Crystal & Space group & System & Theory & Result \\
\hline
B2 VRu & Pm-3m & Lu substituting for V, 6.25% Lu & DFT-PBEsol & cell length a 2.992 Å; ⟨dNN⟩ (dopant site, 8-fold coordination) 2.712 Å; relative change in mean atomic volume 2.167 % \\
Ba2ZnO3 & C2/c & B substituting for Zn, 1 in 4 & DFT-r2SCAN & cell length a 5.695 Å; unit cell dimension b 11.52 Å; c-axis length 12.55 Å; ⟨dNN⟩ (dopant site, 4-fold coordination) 1.519 Å; relative change in mean atomic volume -1.662 % \\